First-principles data

With TM, we obtain for L21 InMnAu$_2$ a magnetic moment of 1.01 μB per atom.
With AM05, we obtain for hexagonal Fe3 Ta4 (P6/mmm, no. 191) a magnetic moment of 0.60 μB per atom.
With DFT-PBEsol, we obtain for ZrMnRhGe (F-43m) (on the lattice of TiMnRhGe) a magnetic moment of 0.00 μB per atom.
With r²SCAN+rVV10, we obtain for trigonal F6 Mn1 Na2 (P$\bar{3}$1m, no. 162) (spins alternating (11-20) planes) a magnetic moment of 0.00 μB per atom.
Calculations on orthorhombic Co1 Fe1 Pd1 Pt1 (Pmmm, no. 47) with rMS-RPBEl yield a magnetic moment of 1.44 μB per atom.
With PBEsol+SOC, we obtain for hexagonal Ge2 Nb1 V1 (P$\bar{6}$m2, no. 187) (at 5 GPa) a magnetic moment of 0.39 μB per atom.
Calculations on RuNb3CrN5 (Imm2) with SCAN+rVV10 yield a magnetic moment of 0.32 μB per atom.
With DFT (r2SCAN), we obtain for tetragonal Al2 Co1 Ni3 (P4mm, no. 99) a magnetic moment of 0.28 μB per atom.
With DFT-PBEsol, we obtain for tetragonal Fe3 Pt2 (I4/mmm, no. 139) a magnetic moment of 1.71 μB per atom.
With DFT-PBEsol, we obtain for LuMoO4 (I41/amd) a magnetic moment of 0.16 μB per atom.
With DFT-PBEsol, we obtain for tetragonal Dy1 Pt1 Sb1 (I$\bar{4}$m2, no. 119) (at 6 GPa) a magnetic moment of 0.00 μB per atom.
Calculations on KNaPuCl6 (Cm) with DFT-PBEsol yield a magnetic moment of 0.44 μB per atom.
With DFT-PBEsol, we obtain for tetragonal Ba1 Ge2 Mn2 (I4/mmm, no. 139) (+2% biaxial strain in the (001) plane, other dimensions held) a magnetic moment of 0.86 μB per atom.
With hybrid DFT (HSE06), we obtain for monoclinic Cr1 Fe1 O6 Sr4 (C2/m, no. 12) (+0.8% uniaxial strain along [001]) a magnetic moment of 0.00 μB per atom.
Calculations on tetragonal Fe1 Ni9 Zn2 (P4/mmm, no. 123) with DFT (r2SCAN) yield a magnetic moment of 0.65 μB per atom.
Calculations on trigonal Co6 Ni2 Pt1 (P$\bar{3}$m1, no. 164) with MN15-L yield a magnetic moment of 1.46 μB per atom.
With rVV10, we obtain for cubic C$_4$H$_{12}$Br$_4$FeP (F$\bar{4}$3m, no. 216) (-1% biaxial strain in the (001) plane) a magnetic moment of 0.23 μB per atom.
With hybrid DFT (HSE06), we obtain for zircon gadolinium vanadate (-1.5% biaxial strain in the (100) plane) a magnetic moment of 1.17 μB per atom.
With DFT (LDA), we obtain for thortveitite-type manganese pyrophosphate a magnetic moment of 0.91 μB per atom.
With optB88-vdW, we obtain for tetragonal Fe1 Ni1 Pt6 (P4/mmm, no. 123) a magnetic moment of 0.17 μB per atom.
Calculations on tetragonal Co1 La1 Si1 (P4/nmm, no. 129) with DFT (LDA) yield a magnetic moment of 0.05 μB per atom.
With DFT (r2SCAN), we obtain for trigonal Co2 Ni3 Ru1 (P3m1, no. 156) a magnetic moment of 1.01 μB per atom.
Calculations on rhombohedral Cs1 Ho1 Se2 (R$\bar{3}$m, no. 166) with WC yield a magnetic moment of 1.00 μB per atom.
With SCAN, we obtain for tetragonal Co1 Ga4 Sc5 (P4/mmm, no. 123) (-3% biaxial strain in the (001) plane) a magnetic moment of 0.08 μB per atom.
With HSEsol, we obtain for trigonal S6 Se2 Ti3 V1 (P3m1, no. 156) (on the lattice of W3VS6Se2) a magnetic moment of 0.08 μB per atom.
With DFT-PBEsol, we obtain for tetragonal Co1 Fe4 Ni3 (P4/mmm, no. 123) a magnetic moment of 1.67 μB per atom.
With DFT-PBEsol, we obtain for orthorhombic iron monoboride (Cmcm, no. 63) (+1.5% uniaxial strain along [010]) a magnetic moment of 0.59 μB per atom. In experiments on unstrained FeB (FeB type, Pnma), the saturation moment per atom is 0.56 μB (bulk magnetic measurements).
With DFT (r2SCAN), we obtain for tetragonal Co4 Ge3 Ti1 (I4/mmm, no. 139) a magnetic moment of 0.48 μB per atom.
With PBEsol+SOC, we obtain for tetragonal Co1 Li1 Rb1 Se2 (I$\bar{4}$m2, no. 119) (on the lattice of RbLiCdSe2) a magnetic moment of 0.60 μB per atom.
With hybrid DFT (HSE06), we obtain for monoclinic Co1 Ni16 Ru1 (C2/m, no. 12) (remark: doubtful: the run may have ended in a false, metastable or unconverged electronic or spin state) a magnetic moment of 0.99 μB per atom.
With DFT-PBEsol, we obtain for tetragonal Co3 Mn3 Ni1 (I4mm, no. 107) (remark: not the ground state; doubtful) a magnetic moment of 0.02 μB per atom.
With DFT-PBEsol, we obtain for monoclinic Fe3 Sn4 (C2/m, no. 12) (at 1.5 GPa) a magnetic moment of 0.00 μB per atom.